DFT results

At the MS2 level, a P(N) center (site 2 of 3) in VBa2N3 (space group Cmce) (1 in 12) (remark: doubtful: it includes the strain energy of another functional's geometry) shows a substitution energy of 0.7 eV.
According to optPBE-vdW, C substituting for P in ZnSnPSb (space group I212121) (1 in 8) has a substitution energy of 2.7 eV.
According to optB88-vdW, a Ga(Nb) center (7-fold site) in Nb5Se4 (space group I4/m) (1 in 15) (remark: doubtful: it includes the strain energy of another functional's geometry) has a substitution energy of 1.4 eV.
At the MACE-MPA-0 (machine-learned potential) level, a C(N) center in Sr4N2BrI (space group R-3m) (1 in 8) shows a substitution energy of 3.0 eV.
According to DFT (PBEsol), Cr substituting for Si in Fe3Si (space group Fm-3m) (1 in 8) (remark: doubtful) has a substitution energy of 1.7 eV.
According to HSE06 hybrid DFT, Au substituting for Cu in Y2ScNiCu2Al3 (space group Amm2) (1 in 8) has a substitution energy of -1.3 eV.
At the HSE06 hybrid DFT level, a P(Te) center in Nb5Te4 (space group I4/m) (1 in 12) shows a substitution energy of -1.0 eV.
According to r2SCAN meta-GGA, a Zn(Al) center (site 3 of 8) in Al8PAs5Sb2 (space group Cm) (1 in 24) (remark: doubtful) has a substitution energy of 1.1 eV.